Simulation summary

Within r2SCAN + Boltzmann transport with a constant mean free path, MgNiGe [Pnma] (at the r2SCAN equilibrium geometry, lattice constants ordered b < a < c) (remark: not checked against measurements) is found to have a Δρ<sub>⊥</sub>/ρ<sub>0</sub> (orbital, averaged over three axes, Bλ = 100 T·nm) of 1.8 %, a Δρ<sub>⊥</sub>/ρ<sub>0</sub> (orbital, averaged over three axes, Bλ = 1000 T·nm) of 41 %, an orbital contribution to the longitudinal magnetoresistance at Bλ = 100 T nm, averaged over x, y and z of 0.97 % and an orbital contribution to the longitudinal magnetoresistance at Bλ = 1000 T nm, averaged over x, y and z of 17 %.
A Sb-for-Zn substitution (Sb<sub>Zn</sub>) in B4 ZnO (defects of charge +3, no scattering by free electrons or holes, mean over crystal directions) was studied in HSE06 (partly with r2SCAN force constants) + T-matrix and Boltzmann transport (remark: the same calculation in r2SCAN missed its lab check on dopants that give free carriers; the defect's scattering is probably a little low; the change in the bonds probably reaches beyond the atoms calculated), where its n<sub>defect</sub> for a 10% reduction in κ<sub>L</sub> at room temperature equals 6.4e+18 per cm³ and its n<sub>defect</sub> for a 50% reduction in κ<sub>L</sub> at room temperature equals 1.1e+20 per cm³.
a single N-for-O substitution in an amorphous oxide with cation composition In:Ga:Zn = 4:1:1 (O site originally coordinated by three In atoms at 2.11, 2.11 and 2.11 Å) was studied in r2SCAN meta-GGA (remark: a learned potential made the glass; not checked against measurements, and a related check on crystals missed; one site in one model; may include the glass's own relaxation), where its (+1/-1) level relative to the valence band maximum equals 0.37 eV.
Al<sub>0.83</sub>Sc<sub>0.17</sub>N with 16.7% cation-site Gd doping in the layered-hexagonal (h-BN-type) phase, layers held planar (cell and ions relaxed to zero stress, single Al<sub>32</sub>Sc<sub>8</sub>Gd<sub>8</sub>N<sub>48</sub> SQS cell) was studied in r2SCAN+rVV10, where its V/N<sub>cation</sub> equals 23.39 Å3 and its c/a equals 1.283.
the gas-phase reaction Si(CH3)3(N(CH3)2) + Si(CH3)(OSiH3)3 → Si(CH3)4 + Si(OSiH3)3(N(CH3)2) (second reactant: a molecular model of a methyl; surface modeled: a low-k organosilicate) was studied in transition-state theory with Eckart tunneling on PBE0-D3(BJ)//ωB97X-D3(BJ) (remark: not checked against measurements), where its decadic logarithm of the reaction rate constant in cm³ per molecule per second at 100 °C in the high-pressure limit equals -50.1, its decadic logarithm of the reaction rate constant in cm³ per molecule per second at 200 °C in the high-pressure limit equals -43.4, its decadic logarithm of the reaction rate constant in cm³ per molecule per second at 300 °C in the high-pressure limit equals -39.0 and its decadic logarithm of the reaction rate constant in cm³ per molecule per second at 400 °C in the high-pressure limit equals -35.8.
Within transition-state theory on rev-vdW-DF2//r2SCAN+rVV10, the reaction O-[C3H9Si]* + Ru(acac)2(CO)2 → O-Ru(acac)(CO)2* + [C3H9Si]acac (Ru(acac)2(CO)2 = bis(acetylacetonato)dicarbonylruthenium) at a full inhibitor layer of (dimethylamino)trimethylsilane (bound by SiMe3(NMe2) + H* → SiC3H9* + C2H7N; 2.8 per nm²), less one molecule per cell, on amorphous SiO2 with 4.1 OH per nm² (1.45 nm² cell, gas at 10 Pa) (remark: not checked against measurements; a higher saddle may lie on the way; crowded by its periodic images; one patch of a glass that a learned potential made; the slab has a lower form; with estimated vibrations) is found to have a log10 of the first-order rate constant for reaction of the adsorbed species, in s⁻¹, at 250 °C of -19.1.
Within ωB97X-D3(BJ), the gas-phase addition VOCl3 + CH3OH → V(CH3O)(OH)Cl3 is found to have a separation in the product of the hydrogen and oxygen atoms whose bond was cleaved of 3.97 Å, a MBO of the broken H–O bond in the product of 0.00, a newly formed V–O bond distance in the product of 1.71 Å, a MBO of the newly formed V–O bond in the product of 1.23, a newly formed H–O bond distance in the product of 0.97 Å and a MBO of the newly formed H–O bond in the product of 0.93.
The reaction As (second layer) + Si (top layer) → As (top layer) + Si (second layer) (direct exchange between the top two layers; the two bonded atoms swap places directly, with no adatom or vacancy to help) on biaxially strained (−3.0%) clean Si(001)-(2×1) (lateral cell area of 2.22 nm²) was studied in RPBE//r2SCAN+rVV10 (remark: not checked against measurements; a bare dimer is flat rather than buckled in some state), where its reaction energy ΔE equals -0.95 eV.
C trapped at a vacancy of Al in TiAl [P4/mmm] (C next to 4 Ti and 1 Al) was studied in r2SCAN meta-GGA (remark: run without spin, though r2SCAN would give the crystal moments; rough, from a coarse k-mesh), where its relaxation volume equals 2.5 Å3.
SiF<sub>4</sub> on the Si-terminated (10-12) surface of TaSi<sub>2</sub> was studied in detailed balance with unit sticking on optB88-vdW//rev-vdW-DF2 (remark: the same calculation in rev-vdW-DF2 missed its lab check on binding energies), where its log10 of the thermal desorption rate constant k<sub>des</sub> in s⁻¹ at 200 °C equals 12.1, its log10 of the thermal desorption rate constant k<sub>des</sub> in s⁻¹ at 300 °C equals 12.5 and its log10 of the thermal desorption rate constant k<sub>des</sub> in s⁻¹ at 400 °C equals 12.7.
Within PBEsol on r2SCAN+rVV10 geometries, an unsupported 5-cation-layer HfO<sub>2</sub> (-111) slab cleaved from the monoclinic P21/c phase (biaxial strain ε = +3%, bare surfaces) (remark: not checked against measurements) is found to have a specific surface energy (mean of both faces, relative to the equally strained crystal) of 1.29 J/m^2, a total energy minus that of the strain-free bulk P21/c structure of 446.6 meV per cation, a ΔE<sub>bulk</sub> of the parent crystal at the same strain vs. the strain-free m-phase (P21/c) of 73.2 meV per cation and a magnitude of the vacuum-level step across the film of 0.00 eV.
Within binary-encounter-Bethe (BEB) theory on Hartree-Fock orbitals with an ωB97M-V threshold, gaseous SnMe(NH2)3 (name: triamido(methyl)tin) (remark: not checked against measurements) is found to have a k<sub>ion</sub> (Maxwellian electrons, k<sub>BT</sub> = 2 eV) of 3.8e-16 m³/s, a k<sub>ion</sub> (Maxwellian electrons, k<sub>BT</sub> = 3 eV) of 3e-15 m³/s, a k<sub>ion</sub> (Maxwellian electrons, k<sub>BT</sub> = 5 eV) of 1.9e-14 m³/s and a k<sub>ion</sub> (Maxwellian electrons, k<sub>BT</sub> = 10 eV) of 9.8e-14 m³/s.
thermal Mo ALD on Mo(110) with [MoO<sub>2</sub>(acac)2] as precursor and Zn(C<sub>2</sub>H<sub>5</sub>)<sub>2</sub> as co-reactant (doses: 10 Pa for 2 s then 100 Pa for 10 s, with 5 s purges, acac: acetylacetonate) was studied in a mean-field microkinetic model on r2SCAN+rVV10//rev-vdW-DF2 (worse than guessing on published processes) (remark: this model missed its lab check; the model has no sink for the precursor's carbon, so any that stays limits growth; the cycles deposit an excess of the co-reactant's metal, with solid C favoured), where its net growth per cycle (GPC) of Mo at 100 °C equals 0.0050 atoms/nm².
the gas-phase dissociation Si(SiMe3)Cl3⁻ → SiCl3⁻ + SiMe3 was studied in ωB97M-V//ωB97X-D3(BJ) (remark: not checked against measurements), where its dissociation energy D_0 equals 1.02 eV.
The reaction Si2H6(g) → Si2H5* + H* (dissociative adsorption; Si2H5 goes to the Ge atom and H to the Sn atom) at the two atoms of one dimer (bare Ge and bare Sn) on H-terminated Ge(001)-(2×1) except at the reaction site (lateral cell area of 2.56 nm²) was studied in rev-vdW-DF2//r2SCAN+rVV10 (remark: r2SCAN+rVV10 missed its lab check on barriers; a lower path may exist), where its activation energy from the adsorbed state equals 0.81 eV, its ΔE<sub>TS</sub> with reactants at infinite separation as reference equals 0.42 eV, its reverse barrier equals 1.40 eV and its maximum uphill energy along the reaction pathway, from any state to any later one equals 0.81 eV.
a pseudomorphic Co monolayer on Ru(0001) was studied in DFT (PBEsol) (remark: the added element's arrangement is assumed), where its work function equals 4.76 eV.